Calculated properties

[r2SCAN meta-GGA] triclinic In2AlGaB2P6 (P1): volume = 18.6 Å3/atom